DFT results

## Ru(acac)2(CO)2* ⟶ Ru(acac)2(CO)* + CO* over Ru(10-15) at a precoverage of 5.9 O nm⁻², 1.69 nm² cell, acac: acetylacetonate
r²SCAN+rVV10//rev-vdW-DF2 results
remark: the same calculation in rev-vdW-DF2 missed its lab check on clean surfaces' barriers; the layer rearranges into a higher form than its reference, and a lower one may exist; the search may have missed a lower arrangement of the layer
energy barrier for the surface reaction from the adsorbed initial state: 0.13 eV

## aminated monoclinic HfO2(001), with 3.8 bridging NH2 and 3.8 bridging OH per nm², surface Hf atom (bonded to 5 O and N, and to F of the adsorbate; 1.1 Å below the adsorbate-free surface's top heavy atom; Hf-O 2.08 to 2.32 Å, Hf-N 2.23 Å, Hf-adsorbate F 1.97 Å) beside reacted ClF3 (split into ClF (with no bond to the surface) and 2 × F (on Hf)), coverage 0.95 per nm²
r²SCAN ΔSCF on r²SCAN+rVV10 geometries results
remark: its lab check passed, but had no case like this; the surface is metastable, as it has a lower form; its calibration, in a metal, may not carry over; other products may be lower; less sure for a transition metal in a compound
EB(Hf 4f7/2) (adsorbate-free surface E_vac = 0, calibrated to one experimental line): 21.10 eV

## a-In–Ga–Zn–O with cation ratio In:Ga:Zn = 2:3:1, In atom (neighbours O at 2.05, 2.10, 2.12, 2.13 and 2.21 Å; nearest metal Ga at 3.04 Å; 4.11 Å from the defect) at an O vacancy (charge +1; the missing O was bonded to 1 In and 2 Ga; nearest metals Ga at 1.8 Å, In at 2.0 Å, Ga at 2.2 Å, Zn at 3.0 Å and In at 3.2 Å)
LAK on r²SCAN geometries results
remark: not checked against measurements; a learned potential made the glass; the isotropic part lacks core polarization; this form is never the stable one in HSE06
isotropic hyperfine parameter a for In-115: 43.4 MHz
smallest-magnitude eigenvalue of the In-115 hyperfine matrix: 40.6 MHz
intermediate-magnitude principal value of the ¹¹⁵In hyperfine tensor: 41.5 MHz
principal ¹¹⁵In hyperfine coupling constant of greatest magnitude: 48.2 MHz

## (Mg, Mo)-codoped w-GaN with Mg on 25% and Mo on 8.33% of cation sites, stress-free, one quasi-random Ga32Mg12Mo4N48 cell, lowest unconstrained path found for polarization reversal in 48 formula units
HSE06 on r²SCAN+rVV10 geometries results
remark: not checked against measurements
ferroelectric switching barrier: 80.3 meV per formula unit

## HfF4(100) surface with one added formula unit of HfF4, reaction Hf(HCOO)3* + F* + HCOOH(g) → Hf(HCOO)4* + HF(g) at the added Hf atom (originally bonded to 6 F), 1.52 nm² cell
rev-vdW-DF2//r²SCAN+rVV10 results
remark: not checked against measurements
energy change on ligand uptake: 0.39 eV

## interstitial O near the interface of SiO2 on Si0.75Ge0.25(110) strained to Si, 3.3 Å into the amorphous SiO2 from interface 1, bonded to 2 Si at charge 0, bonded to 2 Si at charge -2, Fermi level at the VBM of Si0.75Ge0.25, against O2 molecules
DFT (r2SCAN) results
remark: one site in one model; its rebonding leaves an atom further out short of a bond; not converged with the cell's size; not checked against measurements
formation energy of the -2 charge state: -1.61 eV

## MgF2 (110), reaction Mg* + 2 F* + 2 THF(g) → Mg vacancy + MgF2(THF)2(g) at a top Mg atom (originally bonded to 5 F), 1.58 nm² cell
r²SCAN+rVV10 results
remark: not checked against measurements
overall ΔE per removed atom: 3.74 eV

## zinc-blende ZnSe in F-43m, vacancy of Se, net spin 1 μB at charge +1 and 0 μB at charge 0
DD-r²SCAN results
remark: one charge is never the lowest (negative U); such values missed their lab check
relaxation energy in charge state 0, from the equilibrium geometry of charge state +1: 1.30 eV

## otherwise clean Si(001)-2×1 whose top layer is Ge, band of the rock of SiH2 bonded to two Ge (one mode per cell) at the reacting site before the step SiH2* → SiH* + H* (bridging neighbouring atoms of two dimers in one row (Ge and Ge)), 2.4 nm² cell
DFT (PBEsol) results
remark: not checked against measurements
IR intensity per cell with the field normal to the surface: 0.7 km/mol

## C_Si near the 4H-SiC(11-20)/SiO2 interface, 0.6 Å into the amorphous SiO2 from interface 2, at a site bonded to 1 C + 3 O
TASK results
remark: one site in one model; involves a charge that breaks a bond of the interface's own; the same calculation in HSE06 missed its lab check
E(0/-1) − EV in terms of the 4H-SiC valence band edge: 1.76 eV

## an O vacancy with added N near the interface of amorphous SiO2 on amorphous InGaZnO4, 1.3 Å into the amorphous InGaZnO4 from interface 1
hybrid DFT (HSE06) results
remark: one site in one model; the passivant doesn't stay bonded at the defect
M_tot (spin) for charge state +5: 0.00 μB
d(N–O), shortest bond of the N atom, q = +5: 1.172 Å
atomic charge of N in the intrinsic atomic orbital basis, charge state +5: 0.33 e

## gas-phase ligand-exchange TS for TaI5 + TiCl4 → TaClI4 + TiCl3I, singlet path, step 1 of 2
ωB97X-D3(BJ) results
imaginary frequency ν‡ (absolute value): 18 1/cm
Hirshfeld partial charge summed over the first reactant's atoms: 0.01 e

## monoclinic gallia, substitutional Hg impurity at the Ga site (Hg_Ga), charge +1, spin 1, on the Ga site with 6 O at a mean 2.00 Å, about Cs symmetry, nucleus: Ga with 4 O at 1.82 to 1.86 Å, 3.39 Å from the atom with the most spin, mean of 2 alike
PBEsol on HSE06 geometries results
⁶⁹Ga quadrupole coupling constant: 14.6 MHz
net spin within the atom's Voronoi cell: 0.001 electrons

## hexagonal La2O3(0001) hydroxylated to 10.0 OH/nm², reaction O-H* + Zr(NMe2)4 → O-Zr(NMe2)3* + HNMe2 (first ligand exchange), 1.20 nm² cell
rev-vdW-DF2//r²SCAN+rVV10 results
remark: not checked against measurements
pre-reaction adsorption energy, negative when bound: -1.67 eV
E_rxn (separated products vs. separated reactants): -2.02 eV
ΔE_rxn from the separated reactants to the separated products, at the most favourable site found: -2.02 eV
reaction energy from separated reactants to adsorbed products, before desorption: -1.76 eV

## gas-phase silylation Ni(dmap)2 + Si2H6 → Ni(SiH3)(dmap) + SiH3OCH(CH2N(CH3)2)(CH3), dmap: 1-dimethylamino-2-propoxide
ωB97X-D3(BJ) results
ΔS_rxn at 298 K and 1 bar: 75.8 J/(mol K)
zero-point vibrational energy contribution to the heat of reaction: -1.2 kJ mol⁻¹

## wurtzite aluminium nitride in P63mc, hexagonal, substitutional Pt impurity at the Al site (Pt_Al), net spin 1 μB at charge +2 and 2 μB at charge +1
hybrid DFT (HSE06) results
remark: such values missed their lab check
relaxation energy in charge state +2, from the equilibrium geometry of charge state +1: 0.61 eV
dimensionless Huang–Rhys coupling constant S for the defect relaxing in charge state +2 from its charge +1 geometry: 11
accepting-mode phonon energy ħΩ for charge state +2, along the +2/+1 configuration coordinate: 43 meV
relaxation energy in charge state +1, from the equilibrium geometry of charge state +2: 0.68 eV
dimensionless Huang–Rhys coupling constant S for the defect relaxing in charge state +1 from its charge +2 geometry: 12
accepting-mode phonon energy ħΩ for charge state +1, along the +2/+1 configuration coordinate: 45 meV